Calculated properties

Ba2Sr2SnS5 (Cm); PET-OMat-S (machine-learned potential); volume per atom: 29.9 Å3/atom
Hf3S4Se2 (P31m), sheet, 3 layers; rev-vdW-DF2; theoretical direct band gap: 1.516 eV
TiCo2Al2 (R3m), Au-on-Co substitution (AuCo) (next to 6 Al and 6 Co), 1 in 14; vdW-DF2; electronic DOS in a window of about ±0.4 eV centered on the Fermi energy: 0.951 states/eV per atom; spin polarisation in the vicinity of the Fermi level: -15.83 %; total spin moment ms of the cell: 7.031 μ_B; largest single-site spin moment (m_max): 0.702 μ_B
Ca3V2O8 (C2/m), Sn substituting for V, 1 in 8; WC; total spin moment ms of the cell: 1 μ_B; largest single-site spin moment (m_max): 0.740 μ_B
CsTe (Pbam), Ba substituting for Cs, 6.25% Ba; r²SCAN; theoretical max. energy gap near EF: 0.739 eV; theoretical energy of the lowest unoccupied state relative to the highest occupied state: 0.000 eV
monoclinic gallium sesquiselenide, Sc-on-Ga substitution (ScGa) (site 2 of 2), 1 in 20; r²SCAN; substitutional energy: -2.09 eV
HgGaSbTe(11-20) slab (R3m), 8.9 Å film; N12-SX (remark: doubtful: it includes the strain energy of another functional's geometry); specific surface energy: 0.25 J m-2
NbSe2IBr (P-1), Te-on-I substitution (TeI), 1 in 6; MACE-MPA-0 (machine-learned potential) (remark: doubtful: it includes the strain energy of another functional's geometry); substitutional energy: 0.85 eV